DFT results

* La₅Ga₂Sb (space group I4/mcm, No. 140): r2SCAN meta-GGA number of electrons in occupied 5d states per La atom 2.1, centre of gravity of the occupied La 5d states with respect to the Fermi energy -1.49 eV, number of electrons in occupied 4f states per La atom 0.1, centre of gravity of the occupied La 4f states with respect to the Fermi energy -1.04 eV, number of electrons in occupied 4s states per Ga atom 1.2, centre of gravity of the occupied Ga 4s states with respect to the Fermi energy -5.77 eV
* Mg₅Au₂Sn₂ (space group Cmce, No. 64): r2SCAN meta-GGA number of electrons in occupied 5d states per Au atom 9.8, centre of gravity of the occupied Au 5d states with respect to the Fermi energy -5.17 eV, number of electrons in occupied 5s states per Sn atom 1.8, centre of gravity of the occupied Sn 5s states with respect to the Fermi energy -7.14 eV, number of electrons in occupied 5p states per Sn atom 3.6, centre of gravity of the occupied Sn 5p states with respect to the Fermi energy -2.23 eV
* LaCuF₆ (space group R3̄m, No. 166): r2SCAN meta-GGA number of electrons in occupied 2p states per F atom 5.6, band center ε_2p − E_VBM of occupied F states -2.04 eV
* LaIn₃Se₆ (space group P2₁/m, No. 11): r2SCAN+rVV10 number of electrons in occupied 4p states per Se atom 4.5, band center ε_4p − E_VBM of occupied Se states -2.28 eV
* RbPdI2Br6 (space group P1): r2SCAN+rVV10 number of electrons in occupied 4p states per Rb atom 6.0, band center ε_4p − E_VBM of occupied Rb states -10.35 eV, number of electrons in occupied 4d states per Pd atom 8.7, band center ε_4d − E_VBM of occupied Pd states -3.23 eV, number of electrons in occupied 5p states per I atom 4.8, band center ε_5p − E_VBM of occupied I states -2.11 eV
* CePtSi2 (space group Cmcm): r2SCAN meta-GGA number of electrons in occupied 5d states per Ce atom 2.3, centre of gravity of the occupied Ce 5d states with respect to the Fermi energy -2.75 eV, number of electrons in occupied 4f states per Ce atom 1.1, centre of gravity of the occupied Ce 4f states with respect to the Fermi energy -0.39 eV, number of electrons in occupied 5d states per Pt atom 8.9, centre of gravity of the occupied Pt 5d states with respect to the Fermi energy -4.71 eV
* Fe₂Co₃Pt₄ (space group C2/m, No. 12): r2SCAN meta-GGA number of electrons in occupied 3d states per Fe atom 6.5, centre of gravity of the occupied Fe 3d states with respect to the Fermi energy -3.57 eV, number of electrons in occupied 3d states per Co atom 7.7, centre of gravity of the occupied Co 3d states with respect to the Fermi energy -2.67 eV, number of electrons in occupied 5d states per Pt atom 9.0, centre of gravity of the occupied Pt 5d states with respect to the Fermi energy -3.86 eV
* HoMn₆Sn₆ (space group P6/mmm, No. 191): r2SCAN meta-GGA number of electrons in occupied 5d states per Ho atom 2.4, centre of gravity of the occupied Ho 5d states with respect to the Fermi energy -2.59 eV, number of electrons in occupied 3d states per Mn atom 5.7, centre of gravity of the occupied Mn 3d states with respect to the Fermi energy -2.78 eV, number of electrons in occupied 5s states per Sn atom 1.5, centre of gravity of the occupied Sn 5s states with respect to the Fermi energy -7.70 eV